Computed values

monoclinic Ga2AlPAs2 (Pm, #6) was studied in HSE06@PBE, where its calculated largest spacing between adjacent energy levels near the Fermi level equals 1.881 eV and its calculated energy gap between occupied and unoccupied states equals 1.881 eV.

Within MS2, orthorhombic VCoSi (Pnma, #62) is found to have a density of states within about 0.4 eV of the Fermi energy of 0.568 states/eV per atom.

Within DFT (LDA), the tetragonal BeZnO2 (110) surface (I-42d, #122) (d_slab = 4.5 Å) is found to have an electron affinity of 3.86 eV.

The neutral Tl_Cr defect in tetragonal Cr2Tl (I4/mmm, #139) (27-atom simulation cell, Tl-rich chemical potentials) was studied in PET-MAD-S 1.6 (machine-learned potential), where its formation energy E_f equals 3.13 eV.

Within DFT-PBE, orthorhombic TiMo2 (Fmmm, #69) is found to have a ΔH_f of -0.07 eV/atom.

Within DFT-r2SCAN, MnP-type PdGe (Pnma) is found to have a density of states within about 0.4 eV of the Fermi energy of 0.269 states/eV per atom.

Within DFT-r2SCAN, the face-centered cubic Au (001) surface (d_slab = 12.4 Å) is found to have an avg. NN distance r_NN of 2.915 Å, a film thickness measured between the outermost atomic centers of 10.30 Å and a shortest interatomic distance of 2.907 Å.

A neutral H interstitial in Sb4S3Te3 (Cm) (30-atom cell) was studied in r²SCAN+D4, where its calculated largest spacing between adjacent energy levels near the Fermi level equals 0.311 eV and its calculated energy gap between occupied and unoccupied states equals 0.000 eV.